Computed values

We ran PET-OMAD-S (machine-learned potential) on Cd₂Hg₂ZnSe₅ (space group Cm) (-1.5% biaxial strain in the (001) plane) and found that its wavenumber of the lowest-lying optical phonon at the Brillouin zone centre (negative if imaginary) is 19.62 cm^-1.